Computed values

MnPtZn4 (space group No. 11) by r2SCAN meta-GGA → EFG tensor eigenvalue V_zz for Pt -9.98 ×10²¹ V/m², (V_xx − V_yy)/V_zz at the Pt site 0.26
cubic ZrO2(111)/6H SiC(0001)B interface by r2SCAN+rVV10 with HSE06 band edges → valence-band edge of ZrO2 above that of SiC -4.00 eV, conduction-band edge of ZrO2 above that of SiC -1.92 eV